Calculated properties

Compound	Symmetry	Case	Functional	Remark	Result	lab value
LaGaSeS	Pm	-	r2SCAN	-	heat of formation -1.63 eV/atom	-
KN$_3$	R$\bar{3}$m, #166	-	PBEsol	-	Θ$_D$ (elastic) 200.3 K	-
K$_4$ZnSb$_2$	R$\bar{3}$m, #166	-	r2SCAN+D4	without LO-TO splitting	ω$_{max}$(Γ) 287 cm^-1	-
MgPtPd$_2$	P4/mmm, #123	ε$_{biax}$ = +2% in the (001) plane	r2SCAN	-	minimum optical phonon frequency ω$_{min}$ at the Γ point (imaginary modes negative) 115.0 cm^-1	-
Sc$_2$HfN$_2$	R$\bar{3}$m, #166	-	rVV10	without LO-TO splitting	ω$_{max}$(Γ) 487 cm^-1	-
scheelite-type BaWO$_4$	I4$_1$/a, #88	-	HSE06+BSE	-	binding energy E$_b$ of the lowest-energy direct exciton 2.081 eV; first bright exciton energy E$_X$ 4.723 eV; index of refraction at 589 nm (excitons included) 1.915	refractive index 1.84 (tetragonal, at 1064 nm)
AlIn$_3$P$_2$AsSb	P1, #1	-	HSE06	-	computed direct gap E$_g$,dir 1.201 eV	-
Tl$_2$Ti$_2$O$_7$	C2/m, #12	-	PBEsol	-	incompressibility 114 GPa	-
Cs$_2$HgTe$_2$	I4/mmm, #139	-	rMGGAC	-	CBM effective mass 0.49 m_e	-
MgIr$_3$	Imm2, #44	ε$_{biax}$ = -0.75% in the (001) plane	r2SCAN	-	DOS within ~0.2 eV of E$_F$ 0.438 states/eV per atom; mean magnitude of the group velocity on the Fermi surface 5.922 10⁵ m/s; E$_{strain}$ 2.571 meV per atom; direction-averaged in-plane stress σ$_{ip}$ (positive for tension) -3.906 GPa	-
FePtNi2	P4/mmm	-	HSE06	-	mean atomic volume 12.6 Å^3/atom	-
SO2	P1	-	r2SCAN+D3(BJ)-ATM	-	computed direct gap E$_g$,dir 3.362 eV	-
LaZnGe$_3$	I$\bar{4}$m2, #119	-	HSE06	-	heat of formation -0.30 eV/atom	-
Pb2InO3F	P4/nmm	-	optB86b-vdW	doubtful: it includes the strain energy of another functional's geometry	heat of formation -1.62 eV/atom	-
CaPtSn2Si	I4mm	-	HISS	-	computed band gap 0.00 eV	-
KCuTe	Cmcm, #63	-	SevenNet-l3i5 (machine-learned potential)	doubtful: it relaxed to a cell whose proportions differ from the given one's by over 8%	minimum optical phonon frequency ω$_{min}$ at the Γ point (imaginary modes negative) 32.64 cm^-1	-
CrB-type NbB	-	ε$_{biax}$ = -0.8% in the (001) plane	r2SCAN	-	minimum optical phonon frequency ω$_{min}$ at the Γ point (imaginary modes negative) 227.4 cm^-1	-
La$_2$NiSi	R3m, #160	-	LDA (VWN)	-	computed band gap 0.00 eV	-
HfTaNb$_2$Ge$_2$	I4mm, #107	-	PBEsol	-	mean atomic volume 17.3 Å^3/atom	-
Na$_3$AgCl$_3$Br	Pm$\bar{3}$m, #221	-	PBEsol	-	direction-averaged optical dielectric constant 3.358; isotropically averaged refractive index n(λ → ∞) 1.833; extraordinary minus ordinary refractive index 0.000	-
CdZnAl4O8	R3m	-	PBEsol	-	CBM effective mass 0.32 m_e	-
Ti4InAl	P-6m2	-	r2SCAN	-	volumetric mass density 5.288 g/cm³; average nearest-neighbour interatomic distance 2.666 Å; unit-cell parameter a 4.640 Å; c-axis length 5.614 Å; mean radius of the first coordination shell around the titanium site 2.949 Å	-
Cu$_2$HgSnSe$_3$Te	Cm, #8	ε$_{biax}$ = -1.5% in the (010) plane	HISS+SOC	doubtful	computed band gap 0.48 eV	-
Cd$_4$Br$_3$Cl$_5$	Pm, #6	-	r2SCAN+D3(BJ)	-	heat of formation -1.35 eV/atom	-